Computed values

PBE0-D3(BJ)/SMD//B3LYP-D4 with no outer waters run on aqueous conversion of [Co(C2H4NO2)(H2O)4]⁺ (octahedral, quartet, ligand bound by 1 amine N and 1 carboxyl O) to [Co(C2H4NO2)(H2O)3]⁺ (trigonal bipyramidal, quartet, ligand bound by 1 amine N and 1 carboxyl O), balanced by liquid water; ligand, in any protonation state: glycinate (remark: not checked against measurements) finished: standard free energy change ΔG° at 25 °C = 13.0 kJ/mol
PBE0-D3(BJ)/SMD//B3LYP-D4 with no outer waters run on aqueous conversion of [Pt(C6H5N3)(OH)(H2O)2]⁺ (square planar, singlet, ligand bound by 1 ring N, protonated at ring N) to [Pt(C6H4N3)(H2O)3]⁺ (square planar, singlet, ligand bound by 1 ring N), balanced by liquid water; ligand, in any protonation state: benzotriazole (remark: not checked against measurements) finished: standard free energy change ΔG° at 25 °C = 11.2 kJ/mol
PBE0-D3(BJ)/SMD//B3LYP-D4 with no outer waters run on aqueous conversion of [MoO2(C6H5O2)(OH)(H2O)] (distorted octahedral, singlet, ligand bound by 1 phenolic O and 1 phenolic OH, protonated at coordinated phenolic O) to [MoO2(C6H5O2)(OH)] (trigonal bipyramidal, singlet, ligand bound by 1 phenolic O and 1 phenolic OH, protonated at coordinated phenolic O), balanced by liquid water; ligand, in any protonation state: catecholate (remark: not checked against measurements) finished: standard free energy change ΔG° at 25 °C = 0.0 kJ/mol
LC-ωPBE-D3(BJ)/SMD//B3LYP-D4 with no outer waters run on the aqueous conversion of [Cu(SO4)(H2O)5] (octahedral, doublet, ligand bound by 1 sulfuryl O) to [Cu(SO4)(H2O)3] (square pyramidal, doublet, ligand bound by 2 sulfuryl O), balanced by liquid water; ligand, in any protonation state: sulfate (remark: not checked against measurements) finished: standard free energy change ΔG° at 25 °C = -10.9 kJ/mol
ωB97M-V/SMD//B3LYP-D4 with 12 explicit outer waters and a learned potential's vibrations run on aqueous conversion of [Cu(C3H3O4)(H2O)2] (trigonal planar, singlet, ligand bound by 1 carboxyl O, protonated at carboxyl O) to [Cu(C3H3O4)(H2O)3] (tetrahedral, singlet, ligand bound by 1 carboxyl O, protonated at carboxyl O), balanced by liquid water; ligand, in any protonation state: malonate (remark: not checked against measurements; unsure by about 10 kJ/mol) finished: standard free energy change ΔG° at 25 °C = 1.0 kJ/mol
PBE0-D3(BJ)/SMD//B3LYP-D4 with no outer waters run on the aqueous conversion of [Bi(H3SiO4)(H2O)7]²⁺ (dodecahedral, singlet, ligand bound by 1 O, protonated at O ×3) to [Bi(H3SiO4)(H2O)5]²⁺ (pentagonal pyramidal, singlet, ligand bound by 1 O, protonated at O ×3), balanced by liquid water; ligand, in any protonation state: silicate (remark: not checked against measurements) finished: standard free energy change ΔG° at 25 °C = -6.3 kJ/mol
LC-ωPBE-D3(BJ)/SMD//B3LYP-D4 with no outer waters run on the aqueous conversion of [TiOF4]²⁻ (distorted square pyramidal, singlet) to [TiF4(OH)2]²⁻ (octahedral, singlet), balanced by liquid water (remark: not checked against measurements) finished: standard free energy change ΔG° at 25 °C = 22.9 kJ/mol
PBE0-D3(BJ)/SMD//B3LYP-D4 with no outer waters run on aqueous conversion of [In(H2O)6]³⁺ (octahedral, singlet) to [In(H2O)8]³⁺ (square antiprismatic, singlet), reaction balanced with liquid water (remark: not checked against measurements) finished: standard free energy change ΔG° at 25 °C = 35.5 kJ/mol